compound & space group & system & theory & remark & average DOS within approximately ±0.4 eV of the Fermi level [states/eV per atom] \\
\hline
TlIn & R-3m, #166 & - & PBE & doubtful & 0.698 \\
Ta3Al5 & Pmmm, #47 & zirconium incorporated on the tantalum sublattice (ZrTa) (next to 10 Al and 2 Ta), 16.7% Zr doping, +1.2% biaxial strain in the (010) plane & r2SCAN & - & 0.421 \\
Al3N2P & P3m1, #156 & neutral nitrogen monovacancy (VN) (site 1 of 4), 36 atoms/cell & LDA & - & 0.150 \\
ordered Sn0.25Si0.75 & P1, #1 & boron incorporated on the silicon sublattice (BSi) (site 9 of 9), substitution level 1/18 & PBEsol & - & 0.114 \\